| Formula | Symmetry | Case | Theory | Remark | Result |
|---|---|---|---|---|---|
| rutile SnO2 | P42/mnm, no. 136 | Rh_Sn center, total spin moment of 2 μB in the +1 charge state and 1 μB in the 0 charge state | hybrid DFT (HSE06) | such values missed their lab check | reorganization energy in charge state +1, from the optimized geometry of charge state 0 0.63 eV; electron–phonon coupling strength (Huang–Rhys factor) in charge state +1, from the geometry of charge state 0 11; effective phonon energy at charge +1, +1/0 configuration coordinate 44 meV; reorganization energy in charge state 0, from the optimized geometry of charge state +1 0.65 eV; electron–phonon coupling strength (Huang–Rhys factor) in charge state 0, from the geometry of charge state +1 12; effective phonon energy at charge 0, +1/0 configuration coordinate 46 meV |
| Cu | Fm-3m, no. 225 | periodically ordered alloy containing 1 Cd_Cu per 16 Cu lattice sites, neutral Cu15Cd cell of space group Im-3m, uniaxial tension along [110], other stress components relaxed | DFT (r2SCAN) | - | ε_trans (⊥ load, ⊥ [001]) at ε_axial = +1% 0.2 %; ε_trans (⊥ load, ⊥ [001]) at ε_axial = +2.5% 0.4 %; ε_trans (⊥ load, ⊥ [001]) at ε_axial = +5% 1.0 %; ε_trans (⊥ load, ⊥ [001]) at ε_axial = +6.2% 1.4 %; ε_trans (⊥ load, ⊥ [001]) at ε_axial = +7.5% 1.8 %; ε_trans (⊥ load, ⊥ [001]) at ε_axial = +10% 3.2 % |
| amorphous In-Zn-O with In:Zn = 5:1 | - | O atom (bonded to 3 In and 1 Zn; 3.02 Å from the defect) at an O vacancy holding one H (charge +1; as H on metal; the missing O was bonded to 2 In and 1 Zn; nearest metals Zn at 1.9 Å, In at 2.2 Å, In at 2.6 Å, Zn at 2.7 Å and In at 3.3 Å) | LAK on r2SCAN geometries | such values missed their lab check; a learned potential made the glass; includes a lasting rearrangement of the glass | electric quadrupole coupling constant C_Q of the O-17 nucleus 2.60 MHz |
| reaction Ir(C2H4)2(Cp)* → Ir(C2H4)2* + (Cp)* on Ir(111) precovered with 5.6 NH per nm² | - | A = 1.61 nm² | harmonic transition-state theory on rev-vdW-DF2 | this method missed its lab check on clean surfaces' barriers; counts from the reactant's rearranged layer; the search may have missed a lower arrangement of the layer; a lower path, on which other bonds change too, may exist; the saddle is mainly another motion than the bond's breaking; may be too fast, as any rise to the separated fragments isn't counted | base-10 logarithm of the reaction probability per incident gas molecule at 300 °C, if not blocked by the layer -13.6 |
| Ni(CH2CHCH2)2* → Ni(CH2CHCH2)(CH2CCH2)* + H* on Cl-precovered, Si-terminated NiSi2(111) (7.8 Cl/nm²) | - | A = 1.15 nm² | harmonic transition-state theory on optB88-vdW//rev-vdW-DF2 | the same calculation in rev-vdW-DF2 missed its lab check on clean surfaces' barriers; the surface itself rearranges; the layer rearranges into a higher form than its reference, and a lower one may exist; may be too fast, as any rise to the separated fragments isn't counted | base-10 logarithm of the reaction probability per incident gas molecule at 300 °C, if not blocked by the layer -20.2 |
| amorphous In-Ga-O with In:Ga = 1:5 | - | O atom (neighbours Ga at 1.83 Å (which has 3 O), Ga at 1.87 Å (4 O), In at 2.22 Å (5 O); 2.12 Å from the defect) at an O vacancy holding one H (charge +1; as H on metal; the missing O was bonded to 1 In and 2 Ga; nearest metals Ga at 1.6 Å, Ga at 2.0 Å, In at 2.5 Å, Ga at 3.3 Å and Ga at 3.6 Å) | DFT (r2SCAN) | such values missed their lab check; a learned potential made the glass | electric quadrupole coupling constant C_Q of the O-17 nucleus 6.47 MHz; η (EFG) 0.37 |
| B–O bond cleavage in B(OH)F-OSi(OH)3 (a borosilicate glass cluster model) by H2PO4⁻ in aqueous solution | - | extra explicit waters: 3, etchant: 1 M, mechanism: associative | ωB97M-V/SMD//B3LYP-D4 | this method missed its lab check | overall free-energy barrier ΔG‡ (25 °C, largest climb from the reactants or any earlier minimum) 40.6 kJ mol⁻¹; log₁₀(k_TST/s⁻¹) per bond (25 °C, [etchant] = 1 M) 5.7; per-bond log_10(k_TST/L mol⁻¹ s⁻¹) at 25 °C in the dilute limit 9.9 |
| the transition state of the gas-phase protolysis GeH4 + CH3SH → GeH3SCH3 + H2 | - | singlet path | ωB97X-D3(BJ) | - | imag. freq. (abs. value) 1650 cm^-1; Ge–H bond length (additional bond between the reactants) 2.08 Å; order of the additional germanium-hydrogen bond between the two reacting species from Mayer analysis 0.12; net Hirshfeld charge on the first reactant moiety 0.02 e |